{"formula": "Pa₂HfSiN₂", "sg": "I4₁/amd, no. 141", "case": "temperature: 300", "xc": "Boltzmann equation in r2SCAN", "mean fractional phonon linewidth at T = 300 K from r²SCAN Boltzmann transport calculations [%]": 0.31, "Wigner coherence term as a fraction of the total lattice thermal conductivity at 300 K (r2SCAN, Boltzmann transport) [%]": 1.36}